LuTaO₄ (lutetium tantalum oxide) [P2₁, monoclinic] by DFT-PBE -> average distance from the Ta site to its 7 nearest neighbors 2.080 angstrom